Calculations on K2AgSb in Cmcm with HSE06 yield a calculated electronic band gap of 1.68 eV.

Calculations on La2BiTeI in R3m with r2SCAN+rVV10 yield a calculated electronic band gap of 1.25 eV.

Calculations on Cs2V2HF5 in Amm2 with r2SCAN+U yield a largest atom-resolved magnetic moment of 1.98 μB, a magnetisation μ0M of 0.00 T and a lowest energy among non-FM spin configurations, referenced to FM of -156 meV per magnetic atom.

Calculations on K2NiF4-type Rb2MgF4 in No. 139 with r²SCAN yield a shear elastic modulus of 23 GPa and a Young modulus of 59 GPa.

Calculations on Sr2CuO2F2 in No. 64 with r²SCAN yield a magnetization M of 0.00 μB per atom.

With r²SCAN, we obtain for PaNSe in P4/nmm a formation energy of -2.02 eV atom⁻¹.

Calculations on Rb2CrBr4 in No. 123 with PBEsol+DMFT at 600 K yield a relative spectral weight of the magnetic ions at the poorer edge of that gap of 64 %.

With r²SCAN, we obtain for EuScO3 in No. 148 a calculated smallest direct gap of 0.58 eV.